First-principles data

formula	space group	system	method	result
Pd6Ag5Sn	P2/m	neutral Pd-on-Ag antisite defect (next to 2 Ag, 8 Pd and 2 Sn), 24 atoms per supercell	PBEsol	near-Fermi-level density of states (DOS, window half-width ≈ 0.4 eV) 0.439 states/eV per atom
Pd8PtTe6	Cm	close dopant pair	r²SCAN	near-Fermi-level density of states (DOS, window half-width ≈ 0.4 eV) 0.530 states/eV per atom; pair interaction energy (negative = attractive) 0.111 eV